DFT results

formula, symmetry, case, theory, result, experiment
rhombohedral SnMg₂SiO₆, No. 146, +1.5% uniaxial strain along [0001], PBEsol, lattice constant a 5.032 Å; lattice parameter c 13.83 Å; ρ 4.787 g/cm³; average distance from each atom to its closest neighbor 1.886 Å; d_min(Sn–first shell) 2.025 Å; first-shell Sn bond distance (max.) 2.119 Å, -
antifluorite Rb₂O, -, -, PBEsol, lattice constant a 6.687 Å; ρ 4.153 g/cm³; average distance from each atom to its closest neighbor 2.895 Å, "a = 6.74 Å (fluorite, X-ray diffraction), density 4 g/cm³ (cubic, 298 K)"